DFT results

* MoTi₂Ge₆ (space group C222, orthorhombic): AM05 near-Fermi-level density of states (DOS, window half-width ≈ 0.2 eV) 0.336 states/eV per atom
* TaTi₅ (space group P6̄2m, hexagonal), +1.2% [0001] uniaxial strain: DFT-PBEsol near-Fermi-level density of states (DOS, window half-width ≈ 0.2 eV) 1.490 states/eV per atom, ΔE vs. the undeformed cell 1.121 meV atom⁻¹, tension-positive uniaxial stress 1.865 GPa
* Pb₃Sn₅Si₂ (space group Imm2, orthorhombic), -3% (010) biaxial strain: SCAN near-Fermi-level density of states (DOS, window half-width ≈ 0.2 eV) 0.129 states/eV per atom, average in-plane stress (σ_xx + σ_yy)/2 (tensile > 0) -2.354 GPa
* Sc₃S₄ (space group C2/m, monoclinic), -2.25% (010) biaxial strain: AM05 near-Fermi-level density of states (DOS, window half-width ≈ 0.2 eV) 0.289 states/eV per atom
* Nb₃Se₂ (space group I4/mmm, tetragonal), +3% (001) biaxial strain: r2SCAN+D3(BJ) near-Fermi-level density of states (DOS, window half-width ≈ 0.2 eV) 0.452 states/eV per atom, ΔE vs. the undeformed cell 37.56 meV atom⁻¹, average in-plane stress (σ_xx + σ_yy)/2 (tensile > 0) 10.19 GPa
* Sc6Ga2N (space group Fm-3m): WC near-Fermi-level density of states (DOS, window half-width ≈ 0.2 eV) 0.866 states/eV per atom
* MoSrPO₂ (space group P4/mmm, tetragonal), at 8 GPa: DFT-PBEsol near-Fermi-level density of states (DOS, window half-width ≈ 0.2 eV) 0.300 states/eV per atom
* Ti4NbMoNi2 (space group P4/mmm): DFT-r2SCAN near-Fermi-level density of states (DOS, window half-width ≈ 0.2 eV) 0.956 states/eV per atom, G_H 49.95 GPa, modulus of elasticity (Hill average) 135.7 GPa, C11 248.0 GPa, C12 131.7 GPa, C13 109.1 GPa
* MnHfSe₄ (space group C2/m, monoclinic): optPBE-vdW near-Fermi-level density of states (DOS, window half-width ≈ 0.2 eV) 0.232 states/eV per atom, DOS spin polarization near E_F 37.73 %, largest local magnetic moment (spin contribution) 3.066 μB
* Nb₉Hf (space group P4/mmm, tetragonal): WC near-Fermi-level density of states (DOS, window half-width ≈ 0.2 eV) 1.576 states/eV per atom
* Mn₂VGe (space group P4/mmm, tetragonal), (100) plane strained biaxially by +2.4%, remaining dimensions unchanged: DFT-PBEsol near-Fermi-level density of states (DOS, window half-width ≈ 0.2 eV) 0.739 states/eV per atom, average electron speed at the Fermi level 2.208 10⁵ m/s, DOS spin polarization near E_F -82.37 %, largest local magnetic moment (spin contribution) 0.781 μB, ΔE vs. the undeformed cell 20.93 meV atom⁻¹, average in-plane stress (σ_xx + σ_yy)/2 (tensile > 0) 11.61 GPa
* AlPd₇ (space group P1̄, triclinic): DFT-HSE06 near-Fermi-level density of states (DOS, window half-width ≈ 0.2 eV) 0.819 states/eV per atom